Computed values

According to DFT (r2SCAN), Mg/Hf co-substituted wurtzite AlN with cation-site fractions of 12.5% Mg and 12.5% Hf (zero pressure, one Al₃₆Mg₆Hf₆N₄₈ SQS) (remark: not checked against measurements) has an a-axis lattice constant of 3.212 Å and a c of 5.011 Å.